First-principles data

formula, case, method, remark, result
"amorphous multicomponent oxide with In, Ga and Zn cations in a mole ratio of 2:1:3", O atom (of those within 4 Å) whose 1s level changes most at interstitial H (charge -1), r²SCAN ΔSCF, not checked against measurements; a learned potential made the glass; some sites aren't minima in HSE06; some sites include a lasting rearrangement of the glass; most sites probably have a lower form, 1-standard-deviation spread of the O 1s XPS chemical shift over 28 sites 0.40 eV
amorphous In-Zn oxide (In:Zn = 1:2), hydroxyl's O at interstitial H (charge -1; with two electrons trapped on metals), r²SCAN ΔSCF, a learned potential made the glass; most sites may ionize in a larger cell; most sites include a lasting rearrangement of the glass; most sites are probably less stable than at charge +1, 1-standard-deviation spread of the O 1s XPS chemical shift over 29 sites 0.44 eV
"amorphous multicomponent oxide with In, Ga and Zn cations in a mole ratio of 1:2:1", O atom (of those within 4 Å) whose 1s level changes most at an O vacancy (charge +2), r²SCAN ΔSCF, not checked against measurements; a learned potential made the glass; some sites aren't minima in HSE06; some sites include a lasting rearrangement of the glass, 1-standard-deviation spread of the O 1s XPS chemical shift over 34 sites 0.43 eV
amorphous ternary oxide containing gallium and zinc in a mole ratio of 1 to 1, O atom (of those within 4 Å) whose 1s level changes most at an O vacancy (charge +2), LAK ΔSCF on r²SCAN geometries, not checked against measurements; a learned potential made the glass; most sites include a lasting rearrangement of the glass, 1-standard-deviation spread of the O 1s XPS chemical shift over 36 sites 0.58 eV
low-density amorphous structure of InGaZnO4 at 5.53 grams per cubic centimetre, hydroxyl's O at interstitial H (charge +1), r²SCAN ΔSCF, a learned potential made the glass; some sites aren't minima in HSE06; some sites include a lasting rearrangement of the glass, 1-standard-deviation spread of the O 1s XPS chemical shift over 37 sites 0.44 eV